{"compound": "hexagonal SrRuGe3", "space_group": "P63/mmc, No. 194", "method": "GGA-PBEsol", "density of states within about 0.4 eV of the Fermi level [states/eV per atom]": 0.398, "shear modulus (Hill average) [GPa]": 61.48, "Young's modulus (Hill average) [GPa]": 153.6, "elastic constant C11 [GPa]": 190.2, "elastic constant C12 [GPa]": 81.70, "elastic constant C13 [GPa]": 45.91}
{"compound": "monoclinic In4GaAs3Sb2", "space_group": "Cm, No. 8", "system": "Va_{As}^× (site 3 of 3), 30-atom supercell, elemental reference states", "method": "mBEEF", "remark": "doubtful: it includes the strain energy of another functional's geometry", "formation energy [eV]": 2.68}
{"compound": "monoclinic Al6As5P", "space_group": "Cm, No. 8", "method": "DFT-LDA", "remark": "doubtful", "electron effective mass [m_e]": 0.36}
{"compound": "rhombohedral V6WO12", "space_group": "R-3, No. 148", "system": "Va_{O}^× (4-fold site), supercell size: 38 atoms", "method": "HISS", "net spin moment of the cell [μB]": 26, "largest spin moment on one atom [μB]": 1.822}
{"compound": "YTi2Rh3", "space_group": "P4/mmm", "method": "r²SCAN", "lattice constant a [Å]": 3.090, "lattice constant c [Å]": 10.36, "density [g/cm³]": 8.283, "mean distance to the nearest neighbour [Å]": 2.687, "shortest distance between two atoms [Å]": 2.577}
{"compound": "tetragonal MgCd3Po4", "space_group": "I-42m, No. 121", "system": "In_{Mg}, 1 out of 4", "method": "r2SCANh", "largest spin moment on one atom [μB]": 0.042}
{"compound": "tetragonal La2Nb25C27", "space_group": "I4/mmm, No. 139", "system": "middle dopant–dopant configuration", "method": "r²SCAN", "shortest distance between the two La atoms [Å]": 4.672}
{"compound": "tetragonal MgSc3Ni2", "space_group": "P4/mmm, No. 123", "method": "SevenNet-l3i5 (machine-learned potential)", "elastic constant C44 [GPa]": 24.75, "Poisson's ratio (Hill average)": 0.359, "longitudinal speed of sound in a polycrystal [km/s]": 4.853, "transverse speed of sound in a polycrystal [km/s]": 2.277, "elastic Debye temperature [K]": 287.9}
{"compound": "FeIn3", "space_group": "P42/mnm", "method": "rSCAN", "remark": "doubtful: it includes the strain energy of another functional's geometry", "formation energy [eV/atom]": 0.14}
{"compound": "trigonal CsZnInCl6", "space_group": "P312, No. 149", "method": "HSE", "lattice constant a [Å]": 6.537, "lattice constant c [Å]": 7.879, "density [g/cm³]": 2.994, "mean distance to the nearest neighbour [Å]": 2.602, "shortest distance between two atoms [Å]": 2.484}
{"compound": "orthorhombic Al4NP3", "space_group": "Amm2, No. 38", "system": "Va_{P}^× (site 1 of 2), supercell size: 32 atoms", "method": "DFT-LDA", "computed gap between filled and empty levels [eV]": 0.000}
{"compound": "monoclinic TeOSe", "space_group": "P21/m, No. 11", "system": "Va_{O}^×, 24-atom supercell, elemental reference states", "method": "HSE06+D3(BJ)", "remark": "doubtful: it includes the strain energy of another functional's geometry", "formation energy [eV]": 2.06}